Computed values

## PbSr$_3$Se$_2$S$_2$ (P4/mmm)
G0W0 with spin-orbit coupling results
calculated energy band gap: 1.1 eV

## potassium osmium chloride (KOsCl$_6$) (R$\bar{3}$)
r2SCAN+rVV10 results
calculated energy band gap: 1.2 eV

## silver magnesium telluride (Ag$_2$MgTe$_2$) (P4$_2$/nmc)
DD-r2SCANH with spin-orbit coupling results
calculated energy band gap: 1.3 eV

## CaF2 (Fm-3m)
PBE0 results
calculated energy band gap: 10.1 eV
expt.: band gap 12.0 eV (fluorite)